DFT results

| crystal | space group | method | result |
|---|---|---|---|
| H$_{3}$O$_{8}$RbS$_{2}$ | P2$_{1}$/c | r²SCAN | mean electron mass 0.55 electron masses |
| C14H18F4I2N2S2 | P-1 | r2SCAN+rVV10 | electron mass (along [1−10]) 1.1 m_e; electron mass (at 9° from [110]) 3.7 m_e |